{"formula": "NbP₂", "sg": "No. 12", "xc": "r²SCAN", "min. internuclear distance [angstrom]": 2.191}
{"formula": "LiMnBO3", "sg": "P-6", "case": "neutral F interstitial, 36-atom cell", "xc": "r²SCAN+rVV10", "remark": "not the ground state", "cell spin magnetic moment [Bohr magnetons]": 29, "maximum local spin moment [Bohr magnetons]": 4.282}
{"formula": "Ag₅Sc₄Mg", "sg": "No. 123", "case": "(101) surface, thickness t = 9.8 Å", "xc": "HSE", "electronic density of states near the Fermi level (within about 0.2 eV) [states/eV per atom]": 0.569}
{"formula": "K2Pb2AsSb", "sg": "P3m1", "case": "Ge substituting for Sb, 1 in 4", "xc": "PET-MAD-S 1.6 (machine-learned potential)", "energy of substitution [eV]": 0.99}
{"formula": "Ga3AlP3As", "sg": "Pmm2", "xc": "DFT-LDA", "calculated minimum direct band gap [eV]": 1.400}
{"formula": "InMnTi₂", "sg": "No. 123", "case": "Zn on the In site, 1 out of 8", "xc": "r²SCAN", "cell length a [angstrom]": 3.071, "cell parameter along the c axis [angstrom]": 6.664, "mean dopant-site bond length (CN = 12) [angstrom]": 2.928, "relative change in volume per atom [%]": -1.348}
{"formula": "Ba4RhO", "sg": "P2/m", "case": "neutral Rh vacancy, 24-atom cell, from the pure elements", "xc": "r²SCAN", "energy of formation [eV]": 0.94}
{"formula": "H₃CuZnO₃Cl", "sg": "No. 11", "case": "neutral H monovacancy (site 1 of 2), 36-atom simulation cell", "xc": "r²SCAN", "mean outward displacement of first-shell atoms from the defect site [angstrom]": 0.201, "maximum host-atom displacement Δr_max [angstrom]": 0.233}